DFT results

MgO (space group Fm-3m), Ga on Mg's site next to N on O's site, charge 0, atom: Mg with 1 N at 2.09 Å and 5 O at 2.10 to 2.14 Å, 2.1 Å from the defect; r2SCAN ΔSCF (remark: such values missed their lab check, which had only other elements; the frozen core may make Mg's shifts 10 to 20% too large); Mg 2p core-level shift relative to the perfect crystal -0.44 eV; initial-state Mg 2p binding-energy shift with respect to the pristine crystal -0.34 eV; final-state contribution to the Mg 2p core-level shift relative to the perfect crystal -0.10 eV